Simulation summary

HSE06 predicts that the Ge-Y pair (Ge_Al–Y_Al) in Al1 N1 (remark: the host may rearrange around Ge_Al–Y_Al(-2); some electrons of Ge_Al–Y_Al(-2) may be the host's own; a lower state of Ge_Al–Y_Al(-2) may be missing) has a binding energy (positive if they attract) (Fermi level at the conduction band's bottom) of 0.41 eV.
r2SCAN with HSE06 band edges gives Er incorporated on the As sublattice (Er_As) in orthorhombic Al2 As2 Ga2 O9 (Pbam) an emission width at 300 K (hole capture at charge -2) of 0.74 eV.
r2SCAN+U gives the (11-1) monoclinic Ca1 Fe2 O12 Si4 surface (C2) (terminated by 0.5 Ca (out of CaO) over O and, on the other side, terminated by Ca0.5O (out of CaO) over Si) a mean surface energy of 1.18 J/m², a filled surface states above valence top of 0.62 eV, an empty surface states below conduction bottom of 0.43 eV and a mean tensile surface stress averaged over directions of -0.6 N/m.
HSE06 gives a native Cu interstitial (Cu_i) in trigonal Cu1 Te2 Y1 (P3m1) a transition level above valence band (+1/0) of 1.10 eV and a transition level below conduction band (+1/0) of 0.03 eV.
r²SCAN predicts that a dilute Ir solute in Hf3Si2 (P4/mbm) (remark: it replaces Si) has a heat of solution at saturation of 1.06 eV and a change of volume of 4.7 Å³ per solute atom.
r2SCAN with HSE06 band edges predicts that Zn incorporated on the Zr sublattice (Zn_Zr) in baddeleyite (ZrO2) (in the growth limit that most favours this defect) (remark: further charges may be stable) has a formation energy with Fermi level at valence band top (charge 0) of 3.70 eV and a formation energy with Fermi level at valence band top (charge -2) of 6.24 eV.
r2SCAN with HSE06 band edges gives F incorporated on the O sublattice (F_O) in orthorhombic Li1 O3 Ta1 (Pnma) (4c lattice site at (0.39, 0.25, 0.69) in reduced coordinates) (remark: further charges may be stable) a transition level above valence band (+1/0) of 4.02 eV and a transition level below conduction band (+1/0) of 0.22 eV.
r2SCAN with HSE06 band edges predicts that S on Zn's site in Mg2ZnS3 (Cc) has a transition level above valence band (+2/+1) of 0.39 eV, a transition level below conduction band (+2/+1) of 3.71 eV, a transition level above valence band (+1/0) of 1.06 eV, a transition level below conduction band (+1/0) of 3.04 eV, a transition level above valence band (0/-1) of 2.32 eV and a transition level below conduction band (0/-1) of 1.78 eV.
r2SCAN+rVV10 with HSE06 band edges gives Cl incorporated on the S sublattice (Cl_S) in rock-salt PbS (in the growth limit that most favours this defect) (remark: further charges may be stable) a formation energy with Fermi level in mid gap of 0.04 eV.
r²SCAN gives a random alloy of CuIn0.633Sc0.367O2 (R-3m) an energy of formation of -1.8 eV/atom.
r2SCAN+rVV10 predicts that a neutral missing O atom (v_O) in monoclinic BaC2O4·2H2O (P21/c) (in the oxygen-rich limit, 4e position at fractional coordinates 0.35, 0.25, 0.85) has a defect formation energy of 3.6 eV.
r2SCAN with HSE06 band edges gives Zn incorporated on the Sc sublattice (Zn_Sc) in trigonal Fr1 O8 Sc1 Se2 (P-3) (in equilibrium with the host's decomposition products) (remark: further charges may be stable) a formation energy with Fermi level in mid gap of 0.29 eV.